Computed values

formula, symmetry, method, remark, result
tetragonal In2GeS, "I-42d, #122", HSE06 + spin-orbit coupling, -, S_undoped(600 K) -455 uV/K; S_undoped(900 K) -286 uV/K
half-Heusler ScPdSb, "F-43m, #216", r2SCAN + spin-orbit coupling, "The undoped crystal's own electrons and holes change the coefficient by 10 μV/K or more up to 10¹⁸ per cm³ at 300 K, up to 10¹⁹ at 600 K and up to 10²⁰ at 900 K, and the second set's often at heavier doping and lower temperature too. Those values hang on the gap, and on giving electrons and holes the same relaxation time. HSE06 gives these bands a gap of 0.40 eV", S_undoped(300 K) 148 uV/K; S_undoped(600 K) 61 uV/K; S_undoped(900 K) 40 uV/K
tetragonal Ga2SiSe, "I-42d, #122", HSE06 + spin-orbit coupling, -, S_undoped(900 K) -364 uV/K
rhombohedral Rh3InPbS2, "R-3m, #166", r2SCAN + spin-orbit coupling, "The undoped crystal's own electrons and holes change the coefficient by 10 μV/K or more up to 10²¹ per cm³ at 300 K, up to 10²¹ at 600 K and up to 10²¹ at 900 K, and the second set's often at heavier doping and lower temperature too. Those values, of which some even have their sign reversed, hang on the overlap, and on giving electrons and holes the same relaxation time. r2SCAN can close a real gap. HSE06 gives these bands no gap", S_undoped(300 K) -15 uV/K; S_undoped(600 K) -12 uV/K; S_undoped(900 K) -4 uV/K